Crystal; System; Theory; Remark; Smallest bond length d(O–Hf) [Å]; Longest O–Hf bond length [Å]; r(O_surf–Zr_ads) [Å]
HfO2(-111) (monoclinic, clean surface); "surface O atom (bonded to 3 Hf, and to Zr of the adsorbate; 0.6 Å below the adsorbate-free surface's top heavy atom) beside the adsorbed product of the step ZrCp(NMe2)3 → Zr(C5H5)(NMe2)2* + NMe2*, 0.76 nm⁻² coverage"; r2SCAN+rVV10; the product may have lower forms; 2.14; 2.37; 2.29